Relaxed structures from a DFT study of these cases:
- the reaction Cu* + PMe3(g) → Cu(PMe3)* at a top Cu atom (originally bonded to 3 Br) on CuBr(110)
- the reaction Cu(PMe3)* + Br* → Cu vacancy + CuBr(PMe3)(g) at a top Cu atom (originally bonded to 3 Br) on CuBr(110)
- the reaction Cu* + Br* → Cu vacancy + CuBr(g) at a top Cu atom (originally bonded to 3 Br) on CuBr(110)
- the reaction Cu* + Br* + PMe3(g) → Cu vacancy + CuBr(PMe3)(g) at a top Cu atom (originally bonded to 3 Br) on CuBr(110)
- the vacancy left by removing a top Cu atom (originally bonded to 3 Br) and 1 Br on CuBr(110)
- the etch reaction CuBr(s) + PMe3(g) → CuBr(PMe3)(g) of bulk CuBr (F-43m)
- a top Cu atom (originally bonded to 3 Br) carrying 1 PMe3 on CuBr(110)

They can include metastable forms and reference structures, such as a clean host or a free molecule. Learned potentials proposed many of the starting structures, and made any amorphous part.

A slab (Br40C3Cu40H9P), relaxed in r2SCAN+rVV10 with the first 32 atoms held:
93
Lattice="13.7545 0 0 -4.5849 12.9679 0 0 0 27.5" pbc="T T F"
Br 12.509 0.682 6.001
Br 8.112 4.188 6
Br 3.34 7.166 6
Br -1.058 10.672 6
Br 5.654 1.017 6.257
Br 0.927 4.056 6.256
Br 10.239 7.501 6.258
Br 5.511 10.54 6.257
Cu -0.863 2.715 7.127
Cu 6.324 3.15 7.13
Cu 3.722 9.199 7.128
Cu -2.846 9.634 7.13
Cu 1.683 6.084 7.401
Cu 8.579 6.111 7.401
Cu -0.591 12.595 7.401
Cu 6.267 12.568 7.402
Cu 2.363 3.638 8.086
Cu 11.112 6.285 8.086
Cu 6.948 10.123 8.087
Cu 1.942 12.769 8.086
Cu 13.3 0.206 8.176
Br 8.934 0.932 8.152
Br 2.099 0.992 8.151
Cu 8.824 3.6 8.175
Cu 4.132 6.69 8.175
Br -0.235 7.415 8.151
Br 6.684 7.476 8.151
Cu -0.346 10.084 8.175
Br 11.373 3.94 8.522
Br 4.661 4.174 8.522
Br 2.203 10.424 8.522
Br 9.246 10.658 8.523
Cu 7.996 6.417 9.838
Cu 3.403 0.003 9.881
Cu 10.312 0.026 9.87
Cu 1.134 6.533 9.884
Br 1.097 4.096 10.229
Br 10.269 7.314 10.232
Br 5.687 10.568 10.225
Br 5.686 0.831 10.25
Br 12.558 0.844 10.367
Br 7.984 4.034 10.375
Br 3.393 7.349 10.361
Br -1.199 10.566 10.364
Cu 5.668 3.239 10.704
Cu -1.155 3.277 10.741
Cu 10.268 9.717 10.725
Cu 3.422 9.798 10.735
Br 6.967 7.275 12.05
Br 9.135 0.691 12.141
Br 2.311 0.926 12.058
Br -0.085 7.217 12.08
Cu 6.392 9.627 12.333
Cu 6.681 0.447 12.43
Cu 1.807 3.447 12.421
Br 4.365 4.25 12.428
Cu 11.13 6.858 12.418
Cu 0.011 0.363 12.52
Br 11.224 4.181 12.459
Cu 4.619 6.911 12.506
Cu -0.339 9.588 12.499
Br 2.05 10.693 12.466
Br 8.967 10.689 12.45
Cu 8.819 3.013 12.555
Cu -0.621 2.833 13.225
Cu 6.291 2.924 13.172
Cu 3.971 9.344 13.21
Cu -2.895 9.365 13.198
Cu 1.428 6.003 13.478
Cu 8.685 6.407 13.476
Cu -0.722 12.798 13.482
Br 7.941 4.283 14.349
Cu 9.941 0.141 14.389
Br 12.384 0.839 14.372
Br 3.222 7.329 14.371
Br 5.696 10.528 14.386
Br -1.218 10.681 14.415
Br 5.651 0.995 14.502
Br 1.048 3.964 14.595
Br 10.459 7.421 14.62
H 2.489 12.139 16.296
P 9.208 0.306 16.422
H 7.586 2.097 16.55
H 3.798 11.027 16.714
H 9.214 2.671 16.916
C 3.389 12.021 16.9
C 8.509 1.855 17.076
H 6.444 11.982 17.345
H 11.335 0.747 17.487
C 5.987 12.942 17.588
H 3.133 12.117 17.957
H 8.303 1.756 18.144
H 5.625 12.921 18.618

A slab (Br40C3Cu40H9P), relaxed in r2SCAN+rVV10 with the first 32 atoms held:
93
Lattice="13.7545 0 0 -4.5849 12.9679 0 0 0 27.5" pbc="T T F"
Br 12.509 0.682 6.001
Br 8.112 4.188 6
Br 3.34 7.166 6
Br -1.058 10.672 6
Br 5.654 1.017 6.257
Br 0.927 4.056 6.256
Br 10.239 7.501 6.258
Br 5.511 10.54 6.257
Cu -0.863 2.715 7.127
Cu 6.324 3.15 7.13
Cu 3.722 9.199 7.128
Cu -2.846 9.634 7.13
Cu 1.683 6.084 7.401
Cu 8.579 6.111 7.401
Cu -0.591 12.595 7.401
Cu 6.267 12.568 7.402
Cu 2.363 3.638 8.086
Cu 11.112 6.285 8.086
Cu 6.948 10.123 8.087
Cu 1.942 12.769 8.086
Cu 13.3 0.206 8.176
Br 8.934 0.932 8.152
Br 2.099 0.992 8.151
Cu 8.824 3.6 8.175
Cu 4.132 6.69 8.175
Br -0.235 7.415 8.151
Br 6.684 7.476 8.151
Cu -0.346 10.084 8.175
Br 11.373 3.94 8.522
Br 4.661 4.174 8.522
Br 2.203 10.424 8.522
Br 9.246 10.658 8.523
Cu 7.996 6.439 9.845
Cu 3.429 0.014 9.87
Cu 1.127 6.521 9.887
Cu 5.726 12.964 9.858
Br 5.708 0.85 10.235
Br 1.097 4.087 10.24
Br 10.28 7.292 10.245
Br 5.708 10.555 10.258
Br 12.555 0.848 10.354
Br 7.99 4.059 10.38
Br 3.387 7.35 10.36
Br -1.214 10.572 10.356
Cu 5.671 3.252 10.704
Cu 12.59 3.289 10.734
Cu 10.263 9.693 10.716
Cu 3.441 9.8 10.738
Br 2.394 0.952 12.042
Br 9.135 0.694 12.11
Br -0.092 7.211 12.081
Br 6.979 7.36 12.065
Cu 0.117 0.326 12.4
Cu 6.683 0.415 12.412
Cu 1.889 3.491 12.428
Br 4.381 4.287 12.427
Cu 11.133 6.79 12.428
Br 2.013 10.696 12.424
Br 8.972 10.665 12.45
Br 11.231 4.141 12.494
Cu 4.641 7.036 12.506
Cu -0.368 9.586 12.483
Cu 6.373 9.709 12.464
Cu 8.778 2.988 12.586
Cu -0.559 2.82 13.198
Cu 6.231 2.859 13.167
Cu -2.917 9.302 13.194
Cu 3.948 9.426 13.246
Cu 1.455 6.038 13.478
Cu 8.667 6.406 13.472
Cu -0.727 12.739 13.489
Br 12.57 0.775 14.301
Br 7.859 4.294 14.326
Cu 10.005 0.352 14.369
Br 3.235 7.378 14.372
Br -1.252 10.635 14.42
Br 5.574 10.751 14.427
Br 5.666 0.922 14.498
Br 1.06 3.998 14.588
Br 10.462 7.361 14.635
H 10.22 3.542 15.897
P 9.747 1.209 16.346
H 11.674 2.661 16.384
H 7.578 2.264 16.515
C 10.611 2.797 16.59
H 7.527 0.589 17.075
C 8.112 1.509 17.091
H 6.993 12.92 17.299
C 10.54 0.128 17.583
H 10.482 3.155 17.614
H 5.442 12.134 17.605
H 8.224 1.853 18.122
H 10.507 0.579 18.578

A slab (Br40C3Cu40H9P), relaxed in r2SCAN+rVV10 with the first 32 atoms held:
93
Lattice="13.7545 0 0 -4.5849 12.9679 0 0 0 27.5" pbc="T T F"
Br 12.509 0.682 6.001
Br 8.112 4.188 6
Br 3.34 7.166 6
Br -1.058 10.672 6
Br 5.654 1.017 6.257
Br 0.927 4.056 6.256
Br 10.239 7.501 6.258
Br 5.511 10.54 6.257
Cu -0.863 2.715 7.127
Cu 6.324 3.15 7.13
Cu 3.722 9.199 7.128
Cu -2.846 9.634 7.13
Cu 1.683 6.084 7.401
Cu 8.579 6.111 7.401
Cu -0.591 12.595 7.401
Cu 6.267 12.568 7.402
Cu 2.363 3.638 8.086
Cu 11.112 6.285 8.086
Cu 6.948 10.123 8.087
Cu 1.942 12.769 8.086
Cu 13.3 0.206 8.176
Br 8.934 0.932 8.152
Br 2.099 0.992 8.151
Cu 8.824 3.6 8.175
Cu 4.132 6.69 8.175
Br -0.235 7.415 8.151
Br 6.684 7.476 8.151
Cu -0.346 10.084 8.175
Br 11.373 3.94 8.522
Br 4.661 4.174 8.522
Br 2.203 10.424 8.522
Br 9.246 10.658 8.523
Cu 8.022 6.45 9.84
Cu 10.267 0.053 9.904
Cu 1.077 6.52 9.917
Cu -1.187 12.922 9.864
Br 1.093 4.08 10.229
Cu -3.217 9.542 10.233
Br 5.729 10.564 10.232
Br 5.686 0.793 10.27
Br 10.328 7.179 10.324
Br 12.566 0.826 10.361
Br 8.001 4.042 10.376
Br 3.359 7.328 10.352
Br -1.05 10.536 10.433
Cu 5.714 3.191 10.693
Cu -1.152 3.256 10.717
Cu 3.481 9.749 10.716
Br 6.953 7.275 12.031
Br 2.281 0.881 12.065
Br -0.093 7.171 12.148
Br 9.112 10.574 12.098
Br 9.281 0.621 12.155
Cu 6.509 9.715 12.337
Cu 6.921 0.688 12.397
Cu 1.885 3.42 12.396
Br 4.347 4.248 12.372
Cu 0.161 9.558 12.444
Cu -0.008 0.257 12.53
Cu 8.652 2.849 12.528
Br 11.255 4.03 12.525
Cu 11.165 6.462 12.529
Cu 4.622 6.853 12.467
Br 2.282 10.701 12.54
Cu -0.488 2.779 13.175
Cu 6.197 2.968 13.221
Cu 4.152 9.277 13.187
Cu 1.487 5.98 13.485
Cu 8.644 6.32 13.468
Cu -0.77 12.729 13.488
Br -1.173 10.532 14.24
Br 12.326 0.805 14.348
Br 7.96 4.215 14.343
Cu 10.161 10.114 14.3
Br 5.643 0.919 14.412
Br 3.29 7.299 14.379
Cu 8.197 11.383 14.386
Br 10.338 7.596 14.46
Br 1.119 3.913 14.59
Br 5.973 10.256 14.569
H 0.896 0.464 16.143
H -2.207 12.46 16.204
P 9.574 11.073 16.303
C -3.208 12.579 16.621
H -2.324 9.63 16.938
H 7.51 12.179 17.004
H 9.869 8.876 17.287
C -3.326 9.811 17.323
H 7.456 10.436 17.305
C 8.087 11.323 17.352
H -3.132 12.757 17.695
H -3.266 10.159 18.357
H 8.403 11.492 18.384

A slab (Br40C3Cu40H9P), relaxed in r2SCAN+rVV10 with the first 32 atoms held:
93
Lattice="13.7545 0 0 -4.5849 12.9679 0 0 0 27.5" pbc="T T F"
Br 12.509 0.682 6.001
Br 8.112 4.188 6
Br 3.34 7.166 6
Br -1.058 10.672 6
Br 5.654 1.017 6.257
Br 0.927 4.056 6.256
Br 10.239 7.501 6.258
Br 5.511 10.54 6.257
Cu -0.863 2.715 7.127
Cu 6.324 3.15 7.13
Cu 3.722 9.199 7.128
Cu -2.846 9.634 7.13
Cu 1.683 6.084 7.401
Cu 8.579 6.111 7.401
Cu -0.591 12.595 7.401
Cu 6.267 12.568 7.402
Cu 2.363 3.638 8.086
Cu 11.112 6.285 8.086
Cu 6.948 10.123 8.087
Cu 1.942 12.769 8.086
Cu 13.3 0.206 8.176
Br 8.934 0.932 8.152
Br 2.099 0.992 8.151
Cu 8.824 3.6 8.175
Cu 4.132 6.69 8.175
Br -0.235 7.415 8.151
Br 6.684 7.476 8.151
Cu -0.346 10.084 8.175
Br 11.373 3.94 8.522
Br 4.661 4.174 8.522
Br 2.203 10.424 8.522
Br 9.246 10.658 8.523
Cu 8.02 6.473 9.848
Cu 10.239 0.008 9.903
Cu 1.09 6.547 9.92
Cu -1.155 12.946 9.856
Br 1.098 4.103 10.23
Br 5.722 0.794 10.272
Br 12.55 0.814 10.349
Br 10.328 7.185 10.316
Cu -3.248 9.557 10.271
Br 5.73 10.537 10.256
Br 8 4.065 10.378
Br 3.377 7.338 10.355
Br -1.077 10.551 10.426
Cu -1.118 3.241 10.721
Cu 5.715 3.186 10.685
Cu 3.454 9.779 10.702
Br 2.341 0.914 12.022
Br -0.075 7.246 12.138
Br 6.979 7.313 12.088
Br 9.109 10.593 12.121
Br 9.315 0.621 12.168
Cu 0.038 0.296 12.428
Cu 6.957 0.629 12.412
Cu 1.885 3.419 12.397
Br 4.36 4.252 12.37
Cu 11.273 6.368 12.416
Cu 6.481 9.697 12.432
Cu 8.612 2.828 12.507
Br 11.272 3.956 12.539
Cu 4.635 6.84 12.457
Br 2.198 10.698 12.51
Cu -0.004 9.683 12.554
Cu -0.477 2.72 13.185
Cu 6.163 2.902 13.211
Cu 4.048 9.233 13.153
Cu 8.68 6.239 13.439
Cu 1.462 6.012 13.472
Cu -0.831 12.669 13.504
Br 7.926 4.176 14.34
Cu 9.977 9.863 14.332
Br -1.363 10.548 14.347
Br 5.617 0.856 14.386
Br 3.306 7.276 14.386
Br 10.449 7.434 14.404
Cu 8.023 11.145 14.403
Br 12.663 0.674 14.467
Br 5.648 10.598 14.458
Br 1.103 3.953 14.572
H 8.396 7.78 16.419
H 6.927 8.77 16.373
P 8.915 10.14 16.357
C 7.922 8.682 16.807
H -2.764 9.024 16.989
H 7.12 11.651 17.037
H -2.66 10.773 17.22
H 8.711 12.395 17.235
C -3.305 9.903 17.337
C 8.145 11.472 17.358
H 7.842 8.61 17.894
H 10.188 9.781 18.391
H 8.151 11.175 18.41
